Calculated properties

Formula	Symmetry	Case	Theory	Remark	Result
SnSiO4	Cmmm	+2% biaxial strain in the (001) plane	rigid-ion Morse (force field)	-	energy relative to the unstrained cell 11.77 meV/atom; mean in-plane stress, positive in tension 9.042 GPa
TaAsCl	-	sheet, +1.6% uniaxial strain along a shortest lattice vector	PBEsol	doubtful: the cells may differ in a second way, such as a distortion that only some of them made, so their differences needn't come from the stated change; without LO-TO splitting	highest zone-center phonon 314 cm⁻¹
TaNb2P3	Cmmm, #65	-	PBE	-	density of states within about 0.4 eV of the Fermi level 0.579 states/eV per atom
YAlN2	C2/m, #12	-	r²SCAN	-	formation energy -1.39 eV per atom